First-principles data

Within DFT (r2SCAN), SrRu2GeN (Cmcm) is found to have a reflectance at 450 nm of 52 %, a reflectance at 550 nm of 52 %, a reflectance at 633 nm of 52 % and a reflectance at 650 nm of 53 %.